Simulation summary

Crystal; Space group; System; Functional; Surface energy [J/m²]
hexagonal LaPoF; P63/mmc, #194; (10-11) facet; r2SCAN+rVV10; 0.71
B2 YIr; Pm-3m; (111) surface; DFT (PBE); 1.55
Th2Hg; I4/mcm; (001) surface; DFT (PBE); 0.97
C1b MgAgAs; -; (111) facet; DFT (PBE); 0.46
tetragonal SrNi2Sb2; I4/mmm, #139; (001) facet, no spin; r2SCAN+rVV10; 0.93
tetragonal LaRu4B4; P42/n, #86; (110) facet; DFT (PBE); 2.04
ZrGe2N4; P-3m1; (0001) surface; r2SCAN+rVV10; 0.27
Zr2PbC; P63/mmc; (10-13) surface; r2SCAN+rVV10; 1.92
orthorhombic ThIrGe3; Cmmm, #65; (001) facet; r2SCAN+rVV10; 1.84
cubic Pt2Al; Fm-3m, #225; (110) facet; DFT (PBE); 1.65
orthorhombic LaIrSi2; Cmcm, #63; (150) facet; r2SCAN meta-GGA; 1.35
trigonal CeZr2Mo6; P-3m1, #164; (0001) facet; DFT (PBE); 1.77